Computed values

formula, case, functional, remark, result
atomic H adsorbed on β-Si₃N₄(0001) with 6.0 OH and 6.0 NH per nm², surface coverage 0.67 /nm², RPBE-D3//r²SCAN+rVV10, "not checked against measurements; the surface is metastable, as it has a lower form", "adsorption energy, defined as E(adsorbate/surface) − E(surface) − E(free adsorbate) -0.08 eV; adsorption energy referenced to half a gas-phase H₂ molecule 2.21 eV"
SiMe2Cl2 adsorbed on α-quartz SiO2(0001) with 9.7 geminal silanols per nm², "molecular adsorption, coverage 0.70 nm⁻²", HSE06-D3//r²SCAN+rVV10, the same calculation in r2SCAN+rVV10 missed its lab check, "adsorption energy, defined as E(adsorbate/surface) − E(surface) − E(free adsorbate) -0.40 eV"